First-principles data

| formula | space group | functional | cell volume per atom [A^3/atom] |
|---|---|---|---|
| VGe2 | I4/mmm | OFR2 | 14.3 |
| Ca₂MgAuN | P4/mmm, No. 123 | optB86b-vdW | 19.7 |